First-principles data

compound, system, functional, ⁷⁵As nuclear quadrupole coupling constant [MHz], quadrupolar asymmetry parameter ηQ, atomic spin population (Voronoi partitioning) [electrons], s-projected spin magnetization within the atom's PAW sphere [electrons], site-projected net spin of p character (PAW sphere) [electrons]
ZB GaAs, "vacancy–arsenic defect pair (VGa–AsGa), charge -2, spin 1/2, about Cs symmetry, nucleus: As with 3 Ga at 2.46 Å and 1 As at 2.58 Å, with the most spin", hybrid DFT (HSE06), 86.7, 0.13, 0.188, 0.013, 0.090